DFT results

compound; system; method; remark; activation barrier from the adsorbed reactant [eV]; energy of the transition state relative to the gas-phase reactant [eV]
reaction Mo((CH3)3CN)2(N(CH3)2)2* → Mo((CH3)3CN)2(N(CH3)2)* + N(CH3)2* on Mo(110) precovered with 24.0 B per nm²; A = 1.75 nm²; rev-vdW-DF2; "this method missed its lab check on clean surfaces' barriers; the search may have missed a lower arrangement of the layer"; 0.42; -3.51